tungsten oxydichloride [Immm] by r2SCAN+U+rVV10 -> net magnetic moment 0.00 μB per atom
PdPtTeSe [P4_22_12] by HSE06 -> net magnetic moment 0.00 μB per atom
Sr2LaBiAlO4 [P4/nmm] by r2SCAN -> net magnetic moment 0.00 μB per atom
Mg4BeSi10O25 [Cmme] by LDA -> net magnetic moment 0.00 μB per atom
ZnGa2SnP4 [Pc] by HSE06+D3 -> net magnetic moment 0.00 μB per atom
SrCdO2 [Fd-3m] by r2SCAN -> net magnetic moment 0.00 μB per atom
cadmium chloride [R-3m] by HSE06+D3 -> net magnetic moment 0.00 μB per atom
Li3NiIr5Zn [Cm] by PBEsol -> net magnetic moment 0.00 μB per atom
Cu2BeSiO4 [Pc] by r2SCAN -> net magnetic moment 0.00 μB per atom
HgCdAsBr [P2/m] by r2SCAN+rVV10 -> net magnetic moment 0.00 μB per atom
ScTiCN [P4/mmm] by r2SCAN -> net magnetic moment 0.00 μB per atom
Pt13As2S24 [C2/m] by r2SCAN -> net magnetic moment 0.00 μB per atom
NbVTe2Cl6O2F8 [Pm] by r2SCAN -> net magnetic moment 0.00 μB per atom
Cs2GeCl2F2 [Fmm2] by r2SCAN+rVV10 -> net magnetic moment 0.00 μB per atom
TaW2 [P4_2/mmc] by r2SCAN -> net magnetic moment 0.00 μB per atom
Ba3CaTe2S3 [P6_3/m] by r2SCAN+rVV10 -> net magnetic moment 0.00 μB per atom
Ba2PtIn2BiAs2 [P3m1] by r2SCAN+rVV10 -> net magnetic moment 0.00 μB per atom
Be8SnTe10 [P222_1] by r2SCAN+rVV10 -> net magnetic moment 0.00 μB per atom
Ba2CaBi2 [Pnma] by r2SCAN+rVV10 -> net magnetic moment 0.00 μB per atom
TaVN [P4/nmm] by r2SCAN -> net magnetic moment 0.00 μB per atom
NbSbO5 [C2] by HSE06 -> net magnetic moment 0.00 μB per atom
MgAl2WN4 [P6_3/mmc] by HSE06 -> net magnetic moment 0.00 μB per atom
gold dioxide [Pnnm] by r2SCAN -> net magnetic moment 0.00 μB per atom
LiBe2AlS4 [Pmn21] by r2SCAN -> net magnetic moment 0.00 μB per atom